Formula & Space group & Functional & Result \\
\hline
Sc$_{3}$Pt$_{2}$AuIn$_{3}$ & P$\bar{6}$2m, #189 & r2SCAN meta-GGA & mean Bader effective charge Q$_{B}$ of Sc 1.62 e; mean Bader effective charge Q$_{B}$ of Pt -1.86 e; mean Bader effective charge Q$_{B}$ of Au -1.39 e; mean Bader effective charge Q$_{B}$ of In 0.08 e \\
Na2Mn3Cl8 & C2/m & HSE06 hybrid DFT & computed band gap 5.14 eV \\
Rb$_{2}$Pt(SeO$_{3}$)$_{2}$ & C2/m, #12 & r2SCAN+rVV10 & energy separation between the two highest valence bands 0.34 eV \\
Y$_{6}$ZnBi$_{2}$ & P$\bar{6}$2m, #189 & r2SCAN+rVV10 & shortest Y–Zn distance 2.93 angstrom; shortest Y–Bi distance 3.22 angstrom \\
PtAgAu & C2/m, #12 & r2SCAN meta-GGA & minimum Pt–Pt interatomic distance 2.78 angstrom; minimum Ag–Ag interatomic distance 2.81 angstrom; shortest Pt–Au distance 2.81 angstrom \\
Hg$_{2}$PdNpO$_{6}$ & C2/m, #12 & HSE06 hybrid DFT & computed band gap 2.47 eV \\
La4Pt3Au5 & Pm & r2SCAN meta-GGA & plasma frequency 3.10 eV; root-mean-square Fermi velocity 4.36 ×10⁵ m/s; ρλ 23.8 ×10⁻¹⁶ Ω m²; lowest Drude plasma frequency 2.79 eV; maximum plasma frequency 3.43 eV; ρλ along the most favorable axis 19.3 ×10⁻¹⁶ Ω m² \\
Pd2Ag3Au4 & C2/m & r2SCAN meta-GGA & plasma frequency 6.44 eV; root-mean-square Fermi velocity 9.71 ×10⁵ m/s; ρλ 11.9 ×10⁻¹⁶ Ω m²; lowest Drude plasma frequency 6.19 eV; maximum plasma frequency 6.66 eV; ρλ along the most favorable axis 11.3 ×10⁻¹⁶ Ω m² \\
TlMnBrCl$_{2}$ & P4/mmm, #123 & r2SCAN+U+rVV10 & computed smallest direct band-gap energy E$_{g}$,dir 4.07 eV; computed electronic band gap E$_{g}$ with SOC included 3.59 eV \\
BaHgUBr6 & P-31c & r2SCAN+rVV10 & absolute local spin moment on U including SOC 1.82 Bohr magnetons; net spin moment with SOC 1.88 μB per formula unit \\
ErZnAl & P6$_{3}$/mmc, #194 & r2SCAN meta-GGA & CIELAB lightness 72; redness (a*) 8; b* value 10; metric chroma C*$_{ab}$ 12 \\
Dy$_{5}$Tl$_{3}$ & I4/mcm, #140 & r2SCAN meta-GGA & imaginary dielectric function ε$_{2}$ (interband only) at 3 eV 9.3; imaginary dielectric function ε$_{2}$ (interband only) at 5 eV 8.6 \\
Rh3SnB & R-3m & r2SCAN meta-GGA & R(450 nm) 63 %; R(550 nm) 59 %; R(633 nm) 60 %; R(650 nm) 61 % \\
MnIrZnGa & F$\bar{4}$3m, #216 & r2SCAN meta-GGA & Mn-3d N(E$_{F}$) per eV per Mn atom 0.33; Ir-5d N(E$_{F}$) per eV per Ir atom 0.41; Zn-3d N(E$_{F}$) per eV per Zn atom 0.009; Ga-4s N(E$_{F}$) per eV per Ga atom 0.037; Ga-4p N(E$_{F}$) per eV per Ga atom 0.23 \\
In$_{2}$Ga$_{5}$ & C2/m, #12 & r2SCAN meta-GGA & mean Bader effective charge Q$_{B}$ of In 0.23 e; mean Bader effective charge Q$_{B}$ of Ga -0.09 e \\
G-phase Hf$_{6}$Ni$_{16}$Si$_{7}$ & - & r2SCAN meta-GGA & ε′(633 nm) 5.0; imaginary part of the dielectric function at 633 nm 25 \\
Rb2Ni3RhF12 & R-3m & r2SCAN+U & magnetic polarization J 0.22 T; P(E$_{F}$) 100 % \\
WMo3 & Cmmm & r2SCAN meta-GGA & CIELAB lightness 81; redness (a*) 1; b* value -1; metric chroma C*$_{ab}$ 1 \\
NiCr$_{2}$PaO$_{8}$ & I$\bar{4}$m2, #119 & r2SCAN+U shifted to the HSE06 gap & static refractive index n(0) 2.30; ε$_{inf}$ 5.30; real refractive index (589 nm) 2.51; optical anisotropy Δn in the long-wavelength limit 0.208; birefringence at a wavelength of 589 nm 0.264; optical absorption edge at 1 μm⁻¹ (direct transitions only) 2.31 eV \\
CoIn2O4 & Fd-3m & r2SCAN+U & mean atomic volume 12.8 Å^3/atom \\
CrSnO$_{4}$ & P2$_{1}$/c, #14 & r2SCAN+U & stiffness coefficient c$_{44}$ 145 GPa; stiffness coefficient c$_{55}$ 103 GPa; stiffness coefficient c$_{66}$ 186 GPa; stiffness coefficient c$_{15}$ 35.9 GPa; stiffness coefficient c$_{25}$ -12.0 GPa; stiffness coefficient c$_{35}$ 36.0 GPa \\
Y$_{5}$CoTe$_{4}$ & I4/m, #87 & r2SCAN meta-GGA & site-averaged Co spin moment (incl. induced contributions) 0.69 Bohr magnetons \\
Sc$_{4}$ZrZn$_{5}$ & P4/mmm, #123 & r2SCAN meta-GGA & computed band gap 0.00 eV \\
Pd3V2S8 & Pbam & r2SCAN meta-GGA & mean atomic volume 19.3 Å^3/atom \\